Crystal; Symmetry; Case; Theory; Remark; Result
bare m-ZrO₂(1̄11) surface; -; ordered monolayer of the phosphonic acid C2H7O3P (R-PO(OH)2 → RPO3H* + H*, R = ethyl, H* on a surface anion), 4.51 × 10¹⁴ molecules/cm², 2 per cell; BEEF-vdW on rev-vdW-DF2 geometries; "this kind of calculation missed its lab check; such changes were mostly too negative; a proton has passed between the heads, so the equation gives their average form"; ΔΦ (vacuum level shift, no band bending) -1.03 eV
wurtzite GaN; P63mc; Na on Ga's site, charge 0, spin 1, about Cs symmetry, nucleus: N with 3 Ga at 1.87 to 1.88 Å and 1 Na at 2.18 Å, 3.64 Å from the atom with the most spin; PBEsol on HSE06 geometries; -; "isotropic hyperfine parameter A_iso of ¹⁴N 2.15 MHz; axial part b of the ¹⁴N hyperfine interaction (A∥ = a_iso + 2b) 3.15 MHz; ¹⁴N nuclear quadrupole coupling constant -1.48 MHz; local spin population from Voronoi analysis 0.141 electrons"
non-crystalline HfO₂ layer over a non-crystalline InGa₃Zn₂O₈ underlayer; -; "Hf atom (bonded to 5 O at 1.97 to 2.18 Å; 4.4 Å into the amorphous HfO2 from the interface) in a stack"; r2SCAN ΔSCF on HSE06 geometries; "atoms' shifts narrowly missed their lab check; one small model of the interface; the frozen core made Hf's shifts 21% too large in test molecules"; Hf 4f core-level shift with respect to the mean binding energy in the a-HfO₂ interior -0.13 eV
fcc Rh(111) / 1 atomic plane of hcp Ru(0001) / fcc Rh(111) junction; -; listed from the bottom up, strained by up to 0.4%, close-packed rows parallel, the two leads twinned; r2SCAN meta-GGA; an idealized interface; "σ_Bader(Rh, bottom) -1.0 e/nm²; Bader net charge per nm² of interface, Ru 2.1 e/nm²; Q_Bader/A of the upper Rh -1.0 e/nm²"
scission of surface-bound CH₂CCH into surface-bound CH₂C and CH on Ru(0001); -; -; rev-vdW-DF2; -; "transition-state C–C bond length for the bond being broken 2.04 Å; magnitude of the TS imaginary frequency with the slab atoms held fixed 286 cm⁻¹; q_ads(TS), net Bader charge -0.79 e; change in forward activation energy on including zero-point energy -0.04 eV"
a single Ag adatom at a close-packed step of Mo(110); -; -; transition-state theory on PBEsol with r2SCAN+rVV10's prefactor; the same calculation in r2SCAN+rVV10 missed its lab check on barriers; "terrace diffusion hop rate per path at 25 °C 6e+08 s⁻¹; terrace diffusion hop rate per path at 100 °C 2.5e+09 s⁻¹; terrace diffusion hop rate per path at 250 °C 1.2e+10 s⁻¹; terrace diffusion hop rate per path at 400 °C 2.9e+10 s⁻¹"
zinc blende AlN with Ca on 12.5% of the cation sites and Hf on 12.5% of the cation sites; -; stress-free, one quasi-random Al36Ca6Hf6N48 cell; HSE06 on r2SCAN+rVV10 geometries; not checked against measurements; energy relative to the wurtzite-type (B4) structure 79.4 meV per formula unit
reaction Ni(CH2CHCH2)(Cp)* → Ni(CH2CHCH)(Cp)* + H* on Si-terminated NiSi2(111); -; -; rev-vdW-DF2; -; "dTS(C-H), breaking bond 1.64 Å; magnitude of the TS imaginary frequency with the slab atoms held fixed 764 cm⁻¹; q_ads(TS), net Bader charge -1.02 e; change in forward activation energy on including zero-point energy -0.17 eV"
polar orthorhombic ZrO₂ (space group Pca2_1) with 3.12% of the cations replaced by Sr and 3.12% by W; -; zero stress, single Zr₃₀SrWO₆₄ SQS, single domain, axis 1 ∥ long axis, axis 3 ∥ P (fluorite reference); DFT (PBEsol); not checked against measurements; "piezoelectric charge coefficient (d33) -2.8 pm/V; piezoelectric charge coefficient (d31) -4.4 pm/V; piezoelectric charge coefficient (d32) -2.6 pm/V; piezoelectric charge coefficient (d15) -3.7 pm/V; piezoelectric charge coefficient (d24) 10.5 pm/V; thin-film piezoelectric coefficient d33,f along c, substrate-clamped -5.00 pm/V"
hydroxylated monoclinic HfO₂(1̄11) with terminal and bridging OH densities of 2.3 and 2.3 nm⁻² respectively; -; band of the symmetric C-H stretch of CH2 bonded to C and S (one mode per cell) at the reacting site after the step OH* + EtSH → SEt* + H2O, lateral cell size 1.3 nm²; DFT (PBEsol); "not checked against measurements; the product may have lower forms; rough, from few k-points"; IR intensity per cell summed over both in-plane directions 3.5 km/mol
gaseous ScF⁻; -; doublet, anion of: scandium monofluoride; ωB97X-D3(BJ); -; internuclear separation R(Sc–F) 1.913 Å
(101) surface of α-cristobalite SiO₂ with a single-silanol density of 4.9 nm⁻²; -; "C atom (in C2H6GaO; bonded to 3 H and C) of the adsorbed product of the step O-GaEt2* + H2O → O-GaEt(OH)* + C2H6 (earlier: GaEt3 binds at O-H and loses Et as C2H6), 0.61 nm⁻² coverage"; PBEsol ΔSCF on r2SCAN+rVV10 geometries; "its lab check passed, but had no case like this; the product may have lower forms"; binding energy Eb of the carbon 1s level with respect to the vacuum level of the surface without adsorbates (calibrated to one measured line) 290.23 eV
amorphous In-Zn-O with In:Zn = 1:1; -; Zn atom (bonded to 4 O at 1.94 to 2.04 Å), sample 4, generated by quenching, no defect introduced; HSE06 on r2SCAN geometries; "such values missed their lab check; a learned potential made the glass"; ⁶⁷Zn quadrupolar coupling constant C_Q 16.0 MHz
gaseous Mo(allyl)(CO)⁻; -; triplet, anion of: (allyl)(carbonyl)molybdenum; ωB97X-D3(BJ); a ground state's spin is unsure; zero point energy (ZPE) 2.107 eV
bare Ag(111) slab; -; recoil ejection of Ag from the surface, single trajectory, 3.86 eV recoil of the topmost Ag atom along the outward surface normal, 9 Ag–Ag bonds to the substrate, cell area 0.86 nm², T = 0 K; r2SCAN molecular dynamics; -; "surface-normal KE of Ag (t = 190.77 fs) 0.59 eV; surface-normal KE of Ag (t = 244.77 fs) 0.39 eV"
Ta–Cl bond scission of TaCl* to Ta* + Cl* over the Si termination of TaSi₂(101̄2); -; -; rev-vdW-DF2; this method puts whole depositions too far uphill; reaction energy relative to isolated adsorbed species, without coadsorbate interactions 1.25 eV
otherwise H-covered 4H-SiC(0001) with bilayer steps; -; "reaction C2H4(g) → C2H4* (addition to dangling bonds; one C atom bonds to each site) at an atom of a step's edge and the lower terrace's nearest (bare C and bare Si), 2.62 nm² cell"; RPBE//r2SCAN+rVV10; r2SCAN+rVV10 missed its lab check on barriers; "activation barrier from the adsorbed state 0.38 eV; apparent activation energy (TS relative to the separated reactants) 0.47 eV; reverse activation energy 3.32 eV; overall reaction barrier, maximum energy rise from any state to a subsequent state 0.47 eV"
C₂H₆ adsorbed on monolayer MoS₂ (freestanding); -; intact molecule, surface coverage 0.72 nm^-2; rev-vdW-DF2//r2SCAN+rVV10; not checked against measurements; adsorption energy E_ads (negative = exothermic) -0.19 eV
perovskite SrTiO3 with 6 Y for Sr and 6 Al for Ti in 8 formula units; -; one quasi-random cell, stress-free, space group Pm, pseudocubic axes a ≤ b ≤ c; DFT-LDA; the same calculation in PBEsol on the r2SCAN+rVV10 structure missed its lab check; "ε∞ along a 4.60; relative permittivity at optical frequencies for E ∥ b 4.67; clamped-ion dielectric constant in the c direction 4.55"
polar orthorhombic (Pca21) HfO2 with Co on 6.25% of the cation sites and compensating vacancies on 3.12% of the O sites; -; stress-free, one quasi-random Hf30Co2O62 cell, lowest unconstrained path found for polarization reversal in 32 formula units; r2SCAN meta-GGA; not checked against measurements; ferroelectric switching barrier 37.6 meV per formula unit
wurtzite ZnO with Mg on 66.7% of the cation sites; -; stress-free, one quasi-random Mg32Zn16O48 cell; r2SCAN meta-GGA; the same calculation in r2SCAN+rVV10 missed its lab check; "optical dielectric constant normal to the c-axis 3.16; electronic dielectric constant along [0001] 3.23"
N1 V8; P4₂/mnm, no. 136; -; rev-vdW-DF2; not checked against measurements; ΔEf -0.4 eV/atom
(110)-oriented silicon terminated with one hydrogen per topmost surface atom; -; reaction Si-H* + MoO2Cl2 → Si-(MoO2Cl2·H)*, 1.25 nm² surface unit cell, gas-phase pressure of 10 Pa; transition-state theory on optB88-vdW//r2SCAN+rVV10; "r2SCAN+rVV10 missed its lab check on sticking probabilities; with estimated vibrations"; "Arrhenius Ea of the reaction from the adsorbed state at 250 °C 0.81 eV; log10(k/s⁻¹) from the adsorbed state at 250 °C 4.0; log10 of the reverse rate constant in s⁻¹ at 250 °C 3.4; log10 of the forward rate per site in s⁻¹ at 250 °C, ignoring the reverse reaction -4.8"
zinc-blende SiGe; -; copper incorporated on the silicon sublattice (Cu_Si), an ordered alloy, charge -2, spin 1/2, about Cs symmetry, nucleus: Si with 4 Ge at 2.41 Å, 5.88 Å from the atom with the most spin, mean of 2 alike; r2SCAN on HSE06 geometries; the isotropic part lacks core polarization; "Fermi-contact hyperfine coupling a for silicon-29 -31.2 MHz; anisotropic ²⁹Si hyperfine constant b (A∥ = a + 2b) -4.42 MHz"
fluorite PtAl₂(110) slab carrying one F adatom per surface supercell; -; surface cell area 148 Å²; r2SCAN meta-GGA; not checked against measurements; "fraction of reflected electrons with conserved in-plane wavevector 0.90; interband reflection probability of electrons 0.24"
fluorine-doped silicate glass (SiOF) with 7 at% F (Si₃₆F₈O₆₈ supercell); -; reaction Si-F + H2 → Si-H + HF of one molecule with one Si-F bond, single site chosen for low TS energy, bond length: 1.59 Å, attacked Si coordination: F 1.59 Å, O 1.61 Å, O 1.61 Å, O 1.61 Å, leaving F coordination: 1 Si; r2SCAN+rVV10; "this method missed its lab check on reaction energies; the glass is a bond-switching model"; reaction energy ΔE (from the isolated molecule and bare glass, byproduct released as gas, negative if favorable) 1.51 eV
sapphire (aluminum oxide); -; cadmium incorporated on the aluminum sublattice (Cd_Al), defect charge -1, conc. 1E20 cm-3, w/o free-carrier scattering, directional avg.; r2SCAN + T-matrix and Boltzmann transport; "this method missed its lab check on dopants that give free carriers; the defect's scattering is probably a little low; may not be converged in the phonon mesh"; "suppression of the phonon thermal conductivity at room temperature 29 %; increase in inverse thermal conductivity at room temperature 10 m K/kW"
Cu (copper); Fm3̄m, no. 225; fully relaxed (001)[110] shear deformation; r2SCAN meta-GGA; -; "ΔV/V0 at shear strain γ = 1.4% 0.0 %; ΔV/V0 at shear strain γ = 3.5% 0.1 %; ΔV/V0 at shear strain γ = 7% 0.4 %; ΔV/V0 at shear strain γ = 10.5% 0.9 %; ΔV/V0 at shear strain γ = 14% 1.5 %"
isolated Ir atom on suspended defect-free graphene, strained 2% biaxially in tension; -; -; r2SCAN+rVV10; this method missed its lab check; "adsorption energy at the most stable site, relative to the isolated atom (positive = bound) 1.36 eV; ETS (through-sheet penetration, free atom = 0) 5.47 eV; ΔE at the most stable site vs. bulk Ir 6.23 eV; formation energy of the pass-through transition state, referenced to bulk Ir 13.05 eV"
gas-phase reaction InCl2(NiPr2) → InCl2(NHiPr) + propene; -; -; transition-state theory on PBE0-D3(BJ); not checked against measurements; "log10 k∞ (s⁻¹) at 200 °C -14.5; log10 k∞ (s⁻¹) at 300 °C -9.7; log10 k∞ (s⁻¹) at 400 °C -6.2"
gas-phase reaction MoO2Br2 + SiH4 → MoO2HBr + SiH3Br; -; -; r2SCAN-D4//PBE0-D3(BJ); not checked against measurements; ΔH‡ (298 K), one step, relative to separated reactants 106.9 kJ/mol
the gas-phase ligand exchange MoBr4 + Si2H6 → MoHBr3 + SiH3SiH2Br; -; -; ωB97M-V//ωB97X-D3(BJ); -; "Eckart κ(T) for the highest transition state at T = 100 °C 1; Eckart κ(T) for the highest transition state at T = 200 °C 1; Eckart κ(T) for the highest transition state at T = 300 °C 1; Eckart κ(T) for the highest transition state at T = 400 °C 1"